When the potassium indium fluoride K₃InF₄ [R3m, No. 160] is calculated with PBEsol, the hole eff. mass (directional harmonic avg.) is 0.936 mₑ, the polycrystalline shear modulus in the Voigt-Reuss-Hill approximation is 11.19 GPa, the Young's modulus (Voigt–Reuss–Hill average) is 29.57 GPa, the elastic stiffness coefficient c11 is 42.69 GPa, the elastic stiffness coefficient c12 is 23.40 GPa and the elastic stiffness coefficient c13 is 18.53 GPa.